When Nd2RhSi3 (space group P6/mmm) is calculated with r2SCAN meta-GGA, the unscreened plasma energy of free electrons is 3.09 eV, the lowest plasmon is 15.04 eV, the sunlight absorbed by an opaque piece is 50 %, the daylight through a 10 nm film is 30 %, the width of hyperbolic range is 0.00 eV and the mean interband ε2 from 800 to 2500 nm is 23.
We ran HSE06 hybrid DFT on magnesium pyroborate (space group P1, triclinic) and found that its calculated band gap is 6.52 eV.
We ran r2SCAN meta-GGA on Ca2CuGa7 (space group P-4m2) and found that its density is 5.54 g/cm³.
We ran r2SCAN meta-GGA on Na2Au3Si2 (space group C2/m) and found that its formation energy is -0.29 eV per atom.
When Ru3 V1 (space group P6_3/mmc, hexagonal) is calculated with r2SCAN meta-GGA, the mean spins with what they induce (V) is 0.31 μB.
We ran r2SCAN meta-GGA on Ni2 Sn4 Y3 (space group C2/m, monoclinic) and found that its field gradient Vzz (Ni) is 1.92 ×10²¹ V/m², its field gradient's asymmetry (Ni) is 0.69, its quadrupole coupling size (Ni) is 7.51 MHz and its highest NQR line (Ni) is 4.05 MHz.
When Mg2 Mn1 N4 Ta1 (space group P2/m, monoclinic) is calculated with r2SCAN meta-GGA, the volume is 10.1 Å³ per atom.
When Ag1 F6 Ge1 Rb1 (space group P312, trigonal) is calculated with r2SCAN meta-GGA, the mean Bader charge (Rb) is 0.94 e, the mean Bader charge (Ag) is 0.80 e, the mean Bader charge (Ge) is 2.79 e and the mean Bader charge (F) is -0.76 e.